Simulation summary

crystal	case	functional	remark	harmonic frequency ω [cm^-1]
H-terminated Ge(100)-(2×1) (one H per dimer atom)	band of the symmetric N-C stretch of CH3 bonded to N (one mode per cell) at the reacting site after the step Ge-H* + SiMe3(NMe2) → Ge-NMe2* + SiHMe3, 1.3 nm² cell	DFT (PBEsol)	the product may have lower forms	949